DFT results

[DFT-PBE] trigonal GaBP2 in P3m1, Mg-for-Ga substitution (MgGa), 1 out of 9 (remark: doubtful: it includes the strain energy of another functional's geometry): substitution energy = 0.74 eV
[DFT-PBEsol] trigonal Sn3Si5C4Ge4 in P3m1: electronic density of states near the Fermi level (within about 0.4 eV) = 0.187 states/eV per atom